Calculated properties

Compound & System & Method & Share of the named motion in the band [%] \\
\hline
bare Mo(110) & band of the bend of CH bonded to two C and two Mo (mixed with the C-C stretch of CH bonded to two C and two Mo; C-C stretch of CH bonded to two C and Mo; the 2nd highest in wavenumber of 7 such; one mode per cell) at the reacting site before the step C5H5* + H* → CpH (earlier: CpH dissociates at a bond to H), 1.1 nm² cell & r2SCAN+rVV10 & 52 \\